compound & space group & case & functional & lowest optical phonon at the zone centre (negative if imaginary) [cm⁻¹] \\
\hline
NiRu & P4/mmm & fixed NiCu cell & revPBE & 203.5 \\